First-principles data

1. InGaZnO4 (amorphous, low density, 4.75 g/cm³), Zn atom (bonded to 4 O; 3.15 Å from the defect) at interstitial H (charge -1; as H on metal; nearest metals In at 1.8 Å, Ga at 2.8 Å, In at 3.1 Å, In at 3.1 Å and Zn at 3.2 Å): r²SCAN (remark: such values missed their lab check; a learned potential made the glass; usually not the lowest form at this charge) ⁶⁷Zn quadrupolar coupling constant C_Q -17.9 MHz, EFG asymmetry parameter η 0.60
2. vertical stack of 4 WS2 monolayers arranged as AbA CaC AbA BaB, sites lettered from the bottom, anions in capitals: HSE06 on r2SCAN+rVV10 geometries (remark: not checked against measurements) zone-center VBM energy with the top-side vacuum level set to zero -5.574 eV, layer 1 character of the valence-band maximum (bottom layer = 1) 10 %, layer 2 character of the valence-band maximum (bottom layer = 1) 37 %, layer 3 character of the valence-band maximum (bottom layer = 1) 42 %, layer 4 character of the valence-band maximum (bottom layer = 1) 12 %, CBM energy at the K point referenced to the top-surface vacuum level -3.854 eV
3. pair of neutral Al and As atoms in vacuum, lowest electronic state found, positive if the As end is positive: scalar-relativistic r2SCAN dipole moment with the atoms 1.8 Å apart -3.09 D, dipole moment with the atoms 2 Å apart -1.78 D, dipole moment with the atoms 2.2 Å apart -2.07 D
4. Ti(N(CH3)2)2Cl2 adsorbed on Al-terminated γ-TiAl(110): detailed balance with unit sticking on r2SCAN+rVV10//rev-vdW-DF2 (remark: the same calculation in rev-vdW-DF2 missed its lab check on binding energies; the slab's lower magnetic state isn't used) log10(kd/s⁻¹) for desorption at 200 °C -3.9, log10(kd/s⁻¹) for desorption at 300 °C 0.5, log10(kd/s⁻¹) for desorption at 400 °C 3.6
5. non-crystalline In–Ga–Zn oxide with [In]:[Ga]:[Zn] = 4:2:3, O atom (of a hydroxyl; neighbours Ga at 1.84 Å (which has 4 O), Zn at 1.93 Å (4 O); H at 1.039 Å; 1.04 Å from the defect) at interstitial H (charge -1; as a hydroxyl; nearest metals Ga at 2.2 Å, Zn at 2.2 Å, Ga at 2.5 Å, Zn at 2.6 Å and In at 3.1 Å): HSE06 on r2SCAN geometries (remark: such values missed their lab check; a learned potential made the glass; metals trap two of the electrons, and in HSE06 such forms are almost never as stable as charge +1; includes a lasting rearrangement of the glass) C_Q(¹⁷O) 5.02 MHz, EFG asymmetry parameter η 0.47
6. amorphous In-Zn mixed oxide with a molar In-to-Zn ratio of 1:3, Zn atom (bonded to 4 O; to 5 O without the defect; 2.67 Å from the defect) at an O vacancy (charge +2; the missing O was bonded to 1 In and 3 Zn; nearest metals Zn at 1.9 Å, In at 2.6 Å, Zn at 2.7 Å, Zn at 2.7 Å and Zn at 3.1 Å): LAK on r2SCAN geometries (remark: such values missed their lab check; a learned potential made the glass) ⁶⁷Zn quadrupolar coupling constant C_Q 30.3 MHz
7. Br/Ru(0001) with 7.9 Br atoms nm⁻² adsorbed on the originally clean surface, 0.76 nm² cell: r2SCAN+rVV10 number of cleaved back bonds in the supercell 0.0
8. the reaction HCOO* → CO2* + H* on Mo(321): r2SCAN+rVV10//rev-vdW-DF2 (remark: the same calculation in rev-vdW-DF2 missed its lab check) reaction barrier measured from the adsorbed reactant 0.75 eV
9. yttrium- and titanium-doped Pca2_1 Hf0.5Zr0.5O2 with the two dopants on 6.25% and 3.12% of the cation sites respectively and 1.56% of the O sites vacant for charge compensation, stress-free, one quasi-random Zr15Hf14Y2TiO63 cell, uniform polarization reversal with oxygen crossing the cation planes, through Pbcm: r2SCAN+rVV10 (remark: not checked against measurements) polarization switching barrier 139.9 meV per formula unit, E_reversed − E_initial (dopants fixed in place) 7.6 meV per formula unit, spontaneous polarisation along c, taken as half the switched charge 67.6 μC cm⁻²
10. F-covered amorphous HfO2 (6.7 F atoms/nm²), reaction Hf* + 4 F* + 2 SiH4(g) → Hf vacancy + HfH2F2(g) + 2 SiH3F(g) at a top Hf atom (originally bonded to 5 F and 1 O), 1.19 nm² cell: HSE06-D3(BJ)//r2SCAN+rVV10 (remark: r2SCAN+rVV10 missed its lab check on which materials etch; one patch of a glass that a learned potential made; the surface is metastable, as it has a lower form) overall reaction energy per atom removed 6.09 eV
11. electron-induced ion-pair dissociation of gaseous Mo(CO)(NH3) into NH3⁺ and Mo(CO)⁻: r2SCAN-D4//ωB97X-D3(BJ) (remark: not checked against measurements; a ground state's spin is unsure) thermodynamic threshold (T = 0 K) 10.32 eV
12. Si (silicon) (space group Fd-3m, No. 227), periodically ordered alloy containing 1 Sn_Si per 8 Si lattice sites, neutral Si7Sn cell of symmetry P-43m, in shear on (111) along [11-2], other stresses relaxed: r²SCAN length of the most stretched Si–Sn bond at 0% shear strain 2.529 Å, length of the most stretched Si–Sn bond at 1.4% shear strain 2.529 Å, length of the most stretched Si–Sn bond at 3.5% shear strain 2.530 Å, length of the most stretched Si–Sn bond at 7% shear strain 2.534 Å, length of the most stretched Si–Sn bond at 10.5% shear strain 2.540 Å, length of the most stretched Si–Sn bond at 14% shear strain 2.547 Å
13. splitting of CH3CCH* into CH3CC* and H* on the CoSi(100) facet: non-spin-polarized r2SCAN+rVV10//rev-vdW-DF2 in VASP (remark: the same calculation in rev-vdW-DF2 missed its lab check; these minima needn't be the lowest) Ea (forward, from the last local minimum before the TS) 0.569 eV, barrier of the reverse reaction from the nearest minimum on the product side of the transition state 0.112 eV
14. a free-standing (10-10) film of 6 cation layers cut from wurtzite (P63mc) AlN, 3×2 cell, bare: r2SCAN+rVV10 (remark: not checked against measurements) mean QTAIM charge of the cations in cation plane 1 from the surface (top and bottom averaged) 2.38 e, mean QTAIM charge of the cations in cation plane 2 from the surface (top and bottom averaged) 2.41 e, mean QTAIM charge of the cations in cation plane 3 from the surface (top and bottom averaged) 2.42 e
15. β-Ga2O3 (space group C2/m), W on Ga's site, on the Ga site with 6 O neighbours at a mean 2.00 Å, net spin 1 μB at charge +2 and 2 μB at charge +1: HSE (remark: the carrier changes its orbital on the way; from an extrapolated curve; such barriers missed their lab check, and real ones can be far lower) ΔEb for electron capture, q = +2 (classical, from potential energy curves along the configuration coordinate) 0.01 eV
16. an isolated pair of neutral Zr and Rh atoms, lowest electronic state found, spin-unrestricted: scalar-relativistic LDA (remark: unlike r2SCAN's) N↑ − N↓ at 0.5 Å separation 1
17. pair of neutral Rh and Lu atoms in vacuum, lowest electronic state found, relative to the separate atoms: scalar-relativistic ωB97M-V (remark: not checked against measurements) interatomic potential at 0.8 Å 608.8 eV, interatomic potential at 0.9 Å 355.2 eV, interatomic potential at 1 Å 210.0 eV, interatomic potential at 1.1 Å 125.5 eV, interatomic potential at 1.2 Å 75.08 eV, interatomic potential at 1.3 Å 44.18 eV
18. reaction Al(N(CH3)2)2(iPr-amd)* → Al(N(CH3)2)2* + iPr-amd* on Al/Ni-terminated NiAl(110), iPr-amd: N,N'-diisopropylacetamidinate: harmonic transition-state theory on optB88-vdW//rev-vdW-DF2 (remark: the same calculation in rev-vdW-DF2 missed its lab check on barriers; the barrier may be too low, as DFT didn't follow the whole path) log10 of the rate constant of the forward reaction in s⁻¹ at 200 °C 5.9, log10 of the rate constant of the forward reaction in s⁻¹ at 300 °C 7.0, log10 of the rate constant of the forward reaction in s⁻¹ at 400 °C 7.8, log10 of the backward rate constant in site⁻¹ s⁻¹ at 300 °C and unit coverages 5.7, log10 of the probability of reaction per surface impingement from the gas at 300 °C 0.0
19. gas-phase reaction HfBr4 + HF → HfFBr3 + HBr: ωB97M-V//PBE0-D3(BJ) (remark: not checked against measurements; the barrier from the reactants' complex may be much higher) one-step activation enthalpy at 298 K relative to the separated reactants 3.8 kJ mol⁻¹, single-step activation free energy from separated reactants at 298 K and 1 bar 41 kJ mol⁻¹, single-step activation free energy from separated reactants at 500 K and 1 bar 68 kJ mol⁻¹, single-step activation free energy from separated reactants at 700 K and 1 bar 94 kJ mol⁻¹
20. gas-phase dissociation ZnMe(hfac)⁺ → Zn(hfac)⁺ + CH3, hfac: hexafluoroacetylacetonato: ωB97M-V//ωB97X-D3(BJ) (remark: not checked against measurements) reaction energy for dissociation at 0 K 1.51 eV
21. bare (111) surface of Cu2O, ordered monolayer of the amine C12H27N (R-NH2 → RNH2*, R = dodecyl), 3.23 molecules per nm², 1 per cell: r2SCAN+rVV10 on rev-vdW-DF2 geometries (remark: this kind of calculation missed its lab check; such changes were mostly too negative; a non-stoichiometric surface may be more stable; includes a rearrangement of the surface) coating-induced vacuum level shift without band bending -2.49 eV
22. (101) surface of α-cristobalite SiO2 with 4.9 Q³ silanols per nm², reaction O-Zr(C5H5)(NMe2)2* + H → O-Zr(C5H5)(NMe2)(NMeCH2)* + H2 (hydrogen abstraction by a radical; following O-H* + ZrCp(NMe2)3 → O-Zr(C5H5)(NMe2)2* + HNMe2; the grafted Zr is bonded to one O of the surface), 1.63 nm² cell: HSE06-D3(BJ)//r2SCAN+rVV10 theoretical electronic gap of the thin slab model with its surface states prior to the reaction step 4.97 eV, highest occupied level of the slab relative to the vacuum level before the reaction -5.95 eV, E_LUMO − E_vac of the slab before reaction -0.98 eV, theoretical energy gap of the thin slab including surface states at the reaction's saddle point 2.92 eV, theoretical thin-slab band gap with surface states for the product surface after any gaseous product has desorbed 2.16 eV, E_HOMO (slab, vs. vacuum, after reaction, any gas product removed) -3.89 eV
23. non-crystalline In–Ga–Zn oxide with [In]:[Ga]:[Zn] = 4:1:1, O atom (bonded to 1 In, 1 Ga and 1 Zn; 3.66 Å from the defect) at an O vacancy (charge 0; the missing O was bonded to 1 In, 1 Ga and 2 Zn; nearest metals Ga at 1.6 Å, In at 1.7 Å, Zn at 2.4 Å, Zn at 2.5 Å and Zn at 3.5 Å): r²SCAN (remark: such values missed their lab check; a learned potential made the glass) C_Q(¹⁷O) 5.35 MHz, EFG asymmetry parameter η 0.47
24. ScF3(100) at its fivefold site, reaction Sc* + 3 F* + H(Me2amd)(g) → Sc vacancy + ScF2(Me2amd)(g) + HF(g) (Me2amd = N,N'-dimethylacetamidinate) at a top Sc atom (originally bonded to 5 F), 1.62 nm² cell: RPBE//r2SCAN+rVV10 (remark: r2SCAN+rVV10 missed its lab check on which materials etch; the vacancy's form may be peculiar to r2SCAN+rVV10) overall reaction energy per atom removed 4.73 eV
25. interstitial C at the asymmetric 52.2° grain boundary (3 -4 0)/(2 -11 10) (Σ75) in fcc Ir, site ranked 51 of 160 from the most stable by a learned potential, 0.9 solute atoms per nm²: PBEsol + Landauer transport (remark: the same calculation in r2SCAN missed its lab check on pure metals' clean boundaries) change in specific resistance relative to the clean grain boundary 0.003 fΩ m², RA 0.576 fΩ m², 1 − T̄ for electrons incident from the (3 -4 0) grain (T̄ = mean transmission probability) 54.4 %, 1 − T̄ for electrons incident from the (2 -11 10) grain (T̄ = mean transmission probability) 53.7 %, Landauer G/A 0.9389 ×10¹⁵ S/m²
26. a-TiO2 with a surface OH coverage of 4.1 per nm², acetylacetone (enol) adsorbed, 1.46 nm² cell, gas at 10 Pa: transition-state theory on HSE06-D3(BJ)//r2SCAN+rVV10 (remark: not checked against measurements; one patch of a glass that a learned potential made) log10 of the equilibrium fractional coverage by the intact molecule at 250 °C, ignoring reactions -3.6
27. aqueous conversion of [In(SO3)(H2O)5]⁺ (pentagonal bipyramidal, singlet, ligand bound by 2 O) to [In(SO3)(H2O)4]⁺ (octahedral, singlet, ligand bound by 2 O), balanced by liquid water; ligand, in any protonation state: sulfite: ωB97M-V/SMD//B3LYP-D4 with no outer waters (remark: not checked against measurements) standard-state Gibbs free energy change (25 °C) 2.5 kJ mol⁻¹
28. gas-phase dissociation i-C3F7CN → CF3CF(CF2)CN + F, parent molecule: heptafluoroisobutyronitrile: ωB97M-V//ωB97X-D3(BJ) (remark: not checked against measurements) bond dissociation energy (BDE) at 0 K 5.31 eV
29. amorphous Al2O3 with 7.2 F per nm², surface Al atom (bonded to F and 4 O, and to O of the adsorbate; 1.8 Å below the adsorbate-free surface's top heavy atom) beside intact adsorbed CoCp(CO)2, coverage 0.90 per nm²: r2SCAN ΔSCF on r2SCAN+rVV10 geometries (remark: its lab check passed, but had no case like this; one small patch, and a learned potential made the glass; the surface is metastable, as it has a lower form; its calibration, in a metal, may not carry over; a bond of the surface opens) Al 2p3/2 binding energy (referenced to the vacuum level of the adsorbate-free surface, calibrated to one measured line) 81.78 eV
30. Ge (Fd-3m) doped with 0.781 at.% substitutional N (3.4×10²⁰ cm⁻³), periodic array of neutral dopants, at the undoped r2SCAN lattice, no spin-orbit coupling, conduction band edge taken at L: LAK on r2SCAN geometries (remark: not checked against measurements) theoretical band gap of the pristine host 0.754 eV
31. the gas-phase reaction MoH6 → MoH5 + H: ωB97M-V//PBE0-D3(BJ) (remark: not checked against measurements) reaction enthalpy for bond cleavage at 298 K 253.9 kJ mol⁻¹, reaction free energy at 298 K and 1 bar 215 kJ mol⁻¹, reaction free energy at 500 K and 1 bar 188 kJ mol⁻¹, reaction free energy at 700 K and 1 bar 159 kJ mol⁻¹
32. gaseous WO(OH)4: PBE0-D3(BJ) dipole moment of the molecule, μ 3.40 D, HOMO eigenvalue -9.10 eV, theoretical frontier orbital energy gap 6.43 eV, zero-point vibrational correction 152.4 kJ mol⁻¹, S° at T = 298 K 386 J/(mol K), harmonic IR peak position of the most intense band 660 cm^-1